First-principles data

When Cd₄TeO₃ (space group P4̄3m, No. 215) is calculated with LAK (remark: doubtful: it includes the strain energy of another functional's geometry), the formation energy is -0.98 eV atom⁻¹.
When LuTiN₂ (space group R3̄m, No. 166) is calculated with PET-MAD-S 1.6 (machine-learned potential), the formation energy is -1.99 eV atom⁻¹.
We ran DFT (PBEsol) on Ga₃Al₂As₂Sb₃ (space group R3m, No. 160) and found that its formation energy is -0.21 eV atom⁻¹.
We ran TM on In₂Ga₃P₂As₃ (space group R3m, No. 160) (remark: doubtful: it includes the strain energy of another functional's geometry) and found that its formation energy is -0.23 eV atom⁻¹.
When CsLiTe (space group P4/nmm, No. 129) is calculated with rSCAN, the formation energy is -1.22 eV atom⁻¹.
We ran hybrid DFT (HSE06) on RbPtF₆ (space group R3̄m, No. 166) (remark: doubtful: it includes the strain energy of another functional's geometry) and found that its formation energy is -1.71 eV atom⁻¹.
When Rh₃Sn (space group Pm3̄m, No. 221) is calculated with DFT (PBEsol), the formation energy is -0.25 eV atom⁻¹.
When SrLi2Al3 (space group P6/mmm) is calculated with LAK, the formation energy is -0.19 eV atom⁻¹.
We ran hybrid DFT (HSE06) on BaPdInZn₂ (space group I4mm, No. 107) and found that its formation energy is -0.44 eV atom⁻¹.
We ran BEEF-vdW on BaCuSnGe₂ (space group I4mm, No. 107) and found that its formation energy is -0.34 eV atom⁻¹.
When Rb2TiBr2Cl4 (space group I4/mmm) is calculated with DFT (r2SCAN), the formation energy is -2.02 eV atom⁻¹.
We ran PET-OMat-S (machine-learned potential) on CrMoCo₈ (space group P4/m, No. 83) and found that its formation energy is 0.06 eV atom⁻¹.